Calculated properties

We ran PET-OMat-S (machine-learned potential) on kieserite-type MgH2SeO5 (space group C2/c) and found that its volume is 11.3 Å³ per atom.

When Zr3SnPb2O9 (space group P-3m1, trigonal) is calculated with SevenNet-0 (machine-learned potential), the volume is 15.0 Å³ per atom.